α-cristobalite SiO2(101) with 4.9 single silanols per nm², band of the C-C stretch of CH bonded to two C and Hf (the lower in wavenumber of 2 such; one mode per cell) at the reacting site after the step O-Hf(C5H5)(NMe2)2* → O-HfH(C5H5)(NMe2)* + MeN=CH2 (earlier: HfCp(NMe2)3 binds at O-H and loses NMe2 as HNMe2), 1.6 nm² cell
functional: PBEsol
remark: the product may have lower forms
mean length of the stretching bonds: 1.419 Å

hydroxylated h-La2O3(0001) (10.0 OH nm⁻²), band of the Mo-O stretch of OH bonded to two La and Mo (one mode per cell) at the reacting site after the step O-H* + MoO2Cl2 → O-MoO2Cl* + HCl, 1.2 nm² cell
functional: r²SCAN+rVV10
remark: one of several forms of this termination; the product may have lower forms
mean length of the stretching bonds: 2.077 Å
Cartesian force constant between the bond's two atoms (along the bond): 7.9 eV/Å²
share of the named motion in the band: 69 %

OH-terminated amorphous InGaZnO4 (6.9 OH nm⁻²), band of the antisymmetric C-H stretch of CH3 bonded to C (6 modes per cell) at the reacting site after the step O-H* + Si(OEt)4 → O-Si(OEt)3* + EtOH, 1.2 nm² cell
functional: PBEsol
remark: one small patch, and a learned potential made the glass; the product may have lower forms
mean length of the stretching bonds: 1.104 Å

W(110) with no preadsorbed species, band of the C-H stretch of CH3 bonded to N (the higher in wavenumber of 2 such; 2 modes per cell) at the reacting site after the step SiMe3(NMe2) → SiMe3* + NMe2*, 1.1 nm² cell
functional: PBEsol
remark: the product may have lower forms
mean length of the stretching bonds: 1.111 Å

hydroxylated monoclinic HfO2(-111), with 2.3 terminal OH and 2.3 bridging OH per nm², band of the antisymmetric Hf-O stretch of O bonded to three Hf and Mo (mixed with the antisymmetric Mo-F stretch of F bonded to Hf and Mo; the lower in wavenumber of 2 such; one mode per cell) at the reacting site after the step O-H* + MoF6 → O-MoF5* + HF, 1.3 nm² cell
functional: PBEsol
remark: other bonds also changed, which the equation doesn't show; the product may have lower forms
mean length of the stretching bonds: 2.485 Å

β-Si3N4(10-10) surface terminated with 4.5 NH2 and 4.5 NH per nm², band of the Si-N stretch of NH2 bonded to Si (mixed with the motion of the slab's own bonds; one mode per cell) at the reacting site after the step N-H* + SiMe3(NMe2) → N-SiMe3* + HNMe2, 1.3 nm² cell
functional: r²SCAN+rVV10
remark: the product may have lower forms
mean length of the stretching bonds: 1.726 Å
Cartesian force constant between the bond's two atoms (along the bond): 19.9 eV/Å²
share of the named motion in the band: 69 %

Ru(0001) with no preadsorbed species, band of the antisymmetric C-H stretch of CH3 bonded to three Ru (2 modes per cell) at the reacting site before the step Me* → CH2* + H* (earlier: Me is adsorbed alone), 1.0 nm² cell
functional: r²SCAN+rVV10
mean length of the stretching bonds: 1.116 Å
Cartesian force constant between the bond's two atoms (along the bond): 24.8 eV/Å²

α-Al2O3(0001) (hydroxylated, bridging OH: 15.3 nm⁻²), band of the O-H stretch of OH bonded to two Al (the higher in wavenumber of 2 such; 3 modes per cell) at the reacting site before the step Ru(dmbd)(CO)3 → Ru(dmbd)(CO)2* + CO (dmbd = 2,3-dimethylbutadiene), 1.4 nm² cell
functional: PBEsol
mean length of the stretching bonds: 0.968 Å

Rh(111) with no preadsorbed species, band of the symmetric C-H stretch of CH3 bonded to Al (one mode per cell) at the reacting site after the step AlMe3 → AlMe2* + Me*, 1.0 nm² cell
functional: PBEsol
remark: the product may have lower forms
mean length of the stretching bonds: 1.104 Å

Mo(110) with no preadsorbed species, band of the symmetric Si-C stretch of CH3 bonded to Mo and Si (one mode per cell) at the reacting site before the step F* + SiMe3* → SiMe3F (earlier: SiMe3F dissociates at its bond to F), 1.1 nm² cell
functional: r²SCAN+rVV10
mean length of the stretching bonds: 1.919 Å
Cartesian force constant between the bond's two atoms (along the bond): 10.0 eV/Å²

Ir(111) with no preadsorbed species, band of the antisymmetric C-H stretch of CH3 bonded to N (the highest in wavenumber of 3 such; one mode per cell) at the reacting site after the step Hf(NMe2)4 → Hf(NMe2)3* + NMe2*, 1.0 nm² cell
functional: PBEsol
remark: the product may have lower forms
mean length of the stretching bonds: 1.100 Å

(110)-oriented silicon with hydrogen surface termination outside the reaction site, band of the Si-H stretch of SiH bonded to three Si (2 modes per cell) beside the reacting site before the step SiH3Cl(g) → SiH3* + Cl* (at two bonded surface atoms (bare Si and bare Si)), 1.3 nm² cell
functional: PBEsol
mean length of the stretching bonds: 1.509 Å

OH/H-terminated AlN(10-10) (one OH on each surface Al, one H on each surface N), band of the Al-O stretch of OH bonded to Al (mixed with the bend of OH bonded to Al; 3 modes per cell) at the reacting site before the step O-H* + SiMe3(NMe2) → O-SiMe3* + HNMe2, 0.9 nm² cell
functional: PBEsol
mean length of the stretching bonds: 1.749 Å